First-principles data

| Formula | Space group | Case | Theory | Remark | Substitution energy [eV] |
|---|---|---|---|---|---|
| AlB2-type tantalum diboride | P6/mmm | Nb_Ta, 1 in 8 | MACE-MPA-0 (machine-learned potential) | - | -0.16 |
| GdAlO3 perovskite | Pnma | Sn substituting for Al, 1 in 8 | DFT (r2SCAN) | doubtful: it includes the strain energy of another functional's geometry | 7.70 |
| Cd4S3Te | Pm | Tl substituting for Cd (site 2 of 4), 1 in 16 | r²SCAN+D4 | - | 1.44 |
| Mo6BiSe8 | R-3 | Ti_Mo, 1 in 12 | DFT (r2SCAN) | doubtful: the cells may differ in a second way, such as a distortion that only some of them made, so their differences needn't come from the stated change | -1.02 |
| Ga4As3Bi | P-43m | Sb_Bi, 1 in 4 | DFT-PBEsol | - | -0.55 |
| HfTi2SiC4 | P3m1 | Zr_Ti (site 1 of 2), 1 in 8 | PET-OMat-S (machine-learned potential) | - | 0.14 |
| Sr3Lu4O9 | R3 | Y_Lu (site 3 of 4), 1 in 8 | DFT (r2SCAN) | - | -0.05 |
| thortveitite (scandium pyrosilicate) | - | Re_Sc, 1 in 8 | DFT-PBEsol | - | 8.96 |
| In5Ga2Sn4 | C2/m | Ge_Sn (8-fold site), 1 in 12 | DFT-PBEsol | - | 0.31 |
| cubic Laves phase TaCr2 | - | Mo_Ta, 1 in 8 | PET-OMat-S (machine-learned potential) | - | 0.80 |
| 3R-YCuO2 | - | Co_Cu, 1 in 7 | DFT-PBEsol | - | 0.93 |
| CaCuO2 | P4/mmm | Ru_Cu, 1 in 8 | MACE-MPA-0 (machine-learned potential) | - | 0.98 |
| Ca2CuO3 | Immm | Te substituting for Cu, 1 in 5 | r²SCAN+SOC | doubtful: it includes the strain energy of another functional's geometry | 1.65 |
| Mg5Au3 | P6_3/mcm | Li_Mg (8-fold site), 1 in 20 | LAK | doubtful: it includes the strain energy of another functional's geometry | -0.11 |
| Mo2PtC | P-3m1 | N_C, 1 in 9 | DFT (r2SCAN) | - | -0.39 |
| MgCd5Se6 | R3 | Te_Se (site 2 of 4), 1 in 12 | hybrid DFT (HSE06) | doubtful: it includes the strain energy of another functional's geometry | 0.48 |